| formula | space group | method | result |
|---|---|---|---|
| La2NiFeO6 | C2/m, no. 12 | r2SCAN+U | main component V_zz of the EFG tensor at La -9.30 ×10²¹ V/m²; La quadrupolar asymmetry parameter η_Q 0.75; unsigned quadrupole coupling constant (QCC) of La 46.3 MHz; highest-frequency La NQR line 9.33 MHz; main component V_zz of the EFG tensor at Fe -0.51 ×10²¹ V/m²; Fe quadrupolar asymmetry parameter η_Q 0.30 |
| Ag2MnSnSe4 | Pmn2_1, no. 31 | r2SCAN+rVV10 | main component V_zz of the EFG tensor at Sn 1.68 ×10²¹ V/m²; Sn quadrupolar asymmetry parameter η_Q 0.30 |
| YbMo2Al4 | I4/mmm, no. 139 | DFT (r2SCAN) | main component V_zz of the EFG tensor at Mo -10.7 ×10²¹ V/m²; Mo quadrupolar asymmetry parameter η_Q 0.00; unsigned quadrupole coupling constant (QCC) of Mo 5.70 MHz; highest-frequency Mo NQR line 1.71 MHz; main component V_zz of the EFG tensor at Al -3.08 ×10²¹ V/m²; Al quadrupolar asymmetry parameter η_Q 0.35 |
| Ra3CaSn2O6 | P-3m1 | DFT (r2SCAN) | main component V_zz of the EFG tensor at Ca -1.15 ×10²¹ V/m²; Ca quadrupolar asymmetry parameter η_Q 0.00; unsigned quadrupole coupling constant (QCC) of Ca 1.14 MHz; highest-frequency Ca NQR line 0.243 MHz; main component V_zz of the EFG tensor at Sn -24.4 ×10²¹ V/m²; Sn quadrupolar asymmetry parameter η_Q 0.00 |
| Ni2Si3 | P6_3/mmc, no. 194 | DFT (r2SCAN) | main component V_zz of the EFG tensor at Ni -1.89 ×10²¹ V/m²; Ni quadrupolar asymmetry parameter η_Q 0.00; unsigned quadrupole coupling constant (QCC) of Ni 7.42 MHz; highest-frequency Ni NQR line 3.71 MHz |
| Sr4MnN4 | P-1, no. 2 | DFT (r2SCAN) | main component V_zz of the EFG tensor at Mn -1.13 ×10²¹ V/m²; Mn quadrupolar asymmetry parameter η_Q 0.83; unsigned quadrupole coupling constant (QCC) of Mn 9.00 MHz; highest-frequency Mn NQR line 2.45 MHz |
| Pd7SnBi2P2 | I4/mmm | DFT (r2SCAN) | main component V_zz of the EFG tensor at Sn 3.86 ×10²¹ V/m²; Sn quadrupolar asymmetry parameter η_Q 0.00; main component V_zz of the EFG tensor at Bi -12.0 ×10²¹ V/m²; Bi quadrupolar asymmetry parameter η_Q 0.00; unsigned quadrupole coupling constant (QCC) of Bi 122 MHz; highest-frequency Bi NQR line 20.4 MHz |
| Cs2LiAgF6 | P-3m1 | DFT (r2SCAN) | main component V_zz of the EFG tensor at Cs 4.67 ×10²¹ V/m²; Cs quadrupolar asymmetry parameter η_Q 0.00; unsigned quadrupole coupling constant (QCC) of Cs 0.387 MHz; highest-frequency Cs NQR line 0.083 MHz; main component V_zz of the EFG tensor at Li 0.122 ×10²¹ V/m²; Li quadrupolar asymmetry parameter η_Q 0.00 |
| Nb6VRh | I4/mmm, no. 139 | DFT (r2SCAN) | main component V_zz of the EFG tensor at V -4.89 ×10²¹ V/m²; V quadrupolar asymmetry parameter η_Q 0.03; unsigned quadrupole coupling constant (QCC) of V 6.15 MHz; highest-frequency V NQR line 1.32 MHz; main component V_zz of the EFG tensor at Rh 1.43 ×10²¹ V/m²; Rh quadrupolar asymmetry parameter η_Q 0.07 |
| MgMn3Pd12 | P4/mmm, no. 123 | DFT (r2SCAN) | main component V_zz of the EFG tensor at Mg 0.03 ×10²¹ V/m² |
| Ca2MgNi4As3 | P-4m2, no. 115 | DFT (r2SCAN) | main component V_zz of the EFG tensor at Ca 1.24 ×10²¹ V/m²; Ca quadrupolar asymmetry parameter η_Q 0.75; unsigned quadrupole coupling constant (QCC) of Ca 1.22 MHz; highest-frequency Ca NQR line 0.246 MHz; main component V_zz of the EFG tensor at Mg -0.10 ×10²¹ V/m²; Mg quadrupolar asymmetry parameter η_Q 0.00 |
| Mg3Cu4Ge2 | P-62m, no. 189 | DFT (r2SCAN) | main component V_zz of the EFG tensor at Mg -0.10 ×10²¹ V/m²; Mg quadrupolar asymmetry parameter η_Q 0.46; unsigned quadrupole coupling constant (QCC) of Mg 0.483 MHz; highest-frequency Mg NQR line 0.140 MHz; main component V_zz of the EFG tensor at Ge -2.37 ×10²¹ V/m²; Ge quadrupolar asymmetry parameter η_Q 0.00 |
| Hf2IrGa2 | P4/mnc, no. 128 | DFT (r2SCAN) | main component V_zz of the EFG tensor at Hf -17.9 ×10²¹ V/m²; Hf quadrupolar asymmetry parameter η_Q 0.32; unsigned quadrupole coupling constant (QCC) of Hf 1455 MHz; highest-frequency Hf NQR line 308 MHz; main component V_zz of the EFG tensor at Ga 1.79 ×10²¹ V/m²; Ga quadrupolar asymmetry parameter η_Q 0.62 |
| KRhP4O12 | C2/m, no. 12 | DFT (r2SCAN) | main component V_zz of the EFG tensor at K 1.54 ×10²¹ V/m²; K quadrupolar asymmetry parameter η_Q 0.96; unsigned quadrupole coupling constant (QCC) of K 2.24 MHz; highest-frequency K NQR line 1.28 MHz; main component V_zz of the EFG tensor at Rh 3.58 ×10²¹ V/m²; Rh quadrupolar asymmetry parameter η_Q 0.21 |
| MgRhIn3 | Cmcm | DFT (r2SCAN) | main component V_zz of the EFG tensor at Mg -2.00 ×10²¹ V/m²; Mg quadrupolar asymmetry parameter η_Q 0.16; unsigned quadrupole coupling constant (QCC) of Mg 9.65 MHz; highest-frequency Mg NQR line 2.88 MHz; main component V_zz of the EFG tensor at Rh -1.51 ×10²¹ V/m²; Rh quadrupolar asymmetry parameter η_Q 0.66 |
| Sc4NbGa3 | I4/mcm, no. 140 | DFT (r2SCAN) | main component V_zz of the EFG tensor at Sc -1.70 ×10²¹ V/m²; Sc quadrupolar asymmetry parameter η_Q 0.71; unsigned quadrupole coupling constant (QCC) of Sc 9.04 MHz; highest-frequency Sc NQR line 1.83 MHz; main component V_zz of the EFG tensor at Nb 13.4 ×10²¹ V/m²; Nb quadrupolar asymmetry parameter η_Q 0.00 |